Computed values

Compound, System, Theory, Remark, Result
reaction CHC(CF₃)O* + O* → CC(CF₃)O* + OH* on the Ir(100) surface, -, harmonic transition-state theory on optB88-vdW//rev-vdW-DF2, the same calculation in rev-vdW-DF2 missed its lab check on barriers, "log10 of the forward rate constant in s⁻¹ (200 °C, per site at unit coverages) 6.0; log10 of the forward rate constant in s⁻¹ (300 °C, per site at unit coverages) 7.2; log10 of the forward rate constant in s⁻¹ (400 °C, per site at unit coverages) 8.0; log10 of the backward rate constant in s⁻¹ (300 °C, per site at unit coverages) 9.1"
the reaction Mo(CH2CHCH2)Cp(CO)* → Mo(CH2CHCH2)(CO)* + (Cp)* on Mo(321), -, harmonic transition-state theory on rev-vdW-DF2, "this method missed its lab check on barriers; an adsorbate's ring lies on the surface, and has nearly left its metal; the saddle is mainly another motion than the bond's breaking", log10 of the forward rate constant in s⁻¹ (200 °C) 10.7; log10 of the forward rate constant in s⁻¹ (300 °C) 11.0; log10 of the forward rate constant in s⁻¹ (400 °C) 11.3
"CH₃CH(CH₃)OH* → CH₃C(CH₃)OH* + H* on Ru(0001) with 1.3 2,4-dimethylpentadienyl ligands per nm² preadsorbed", "1.59 nm² cell, dmpd: 2,4-dimethylpentadienyl", harmonic transition-state theory on optB88-vdW//rev-vdW-DF2, "the same calculation in rev-vdW-DF2 missed its lab check on clean surfaces' barriers; may be too fast, as any rise to the separated fragments isn't counted", log10 of the forward rate constant in s⁻¹ (200 °C) 3.7; log10 of the forward rate constant in s⁻¹ (300 °C) 5.2; log10 of the forward rate constant in s⁻¹ (400 °C) 6.3
H₂O₂* dissociation to OOH* and H* on the Rh(111) surface with 1.9 preadsorbed EtCp ligands per nm², in-plane cell area 1.57 nm², harmonic transition-state theory on rev-vdW-DF2, "this method missed its lab check on clean surfaces' barriers; may be too fast, as any rise to the separated fragments isn't counted; a reactant or product has no intact minimum", log10 of the forward rate constant in s⁻¹ (200 °C) 9.1; log10 of the forward rate constant in s⁻¹ (300 °C) 9.7; log10 of the forward rate constant in s⁻¹ (400 °C) 10.2